Calculated properties

1. InSbSn in P3m1, #156, -0.75% uniaxial strain along [0001]: HSE06 (remark: without LO-TO splitting) highest optical phonon frequency at Γ 128 cm⁻¹